Computed values

formula & symmetry & system & method & surface energy σ [J/m^2] \\
\hline
Hg3Cu14Si7Se24 & P1, #1 & (111)-oriented surface & DFT-r2SCAN & 0.25 \\
RuCa2H6 & Fm-3m, #225 & (331)-oriented surface & r2SCAN+rVV10 & 0.95 \\
Nb2SrSe4 & P21/m, #11 & (101)-oriented surface & r2SCAN+rVV10 & 0.68 \\
ScAuSe2 & R-3m, #166 & (01-15)-oriented surface & r2SCAN+rVV10 & 0.51 \\
MgFe6Ge6 & P6/mmm & (10-11) surface & DFT-r2SCAN & 1.37 \\
Hf2MgCaO6 & R-3, #148 & (0001)-oriented surface & DFT-r2SCAN & 0.86 \\
Zn4Te3Se & P-43m, #215 & (210)-oriented surface & r2SCAN+rVV10 & 0.70 \\
Sc5Na2S6 & R-3m, #166 & (0001)-oriented surface & r2SCAN+rVV10 & 0.40 \\
A15 SnMo3 & - & (110)-oriented surface & DFT-PBEsol & 2.52 \\
Mo2VB4 & Immm, #71 & (121)-oriented surface & DFT-r2SCAN & 2.46 \\
NiWB & C2/m, #12 & (001)-oriented surface, no spin & DFT-r2SCAN & 3.34 \\
InTa36Si17C18 & R3m, #160 & (10-14)-oriented surface & DFT-r2SCAN & 2.45 \\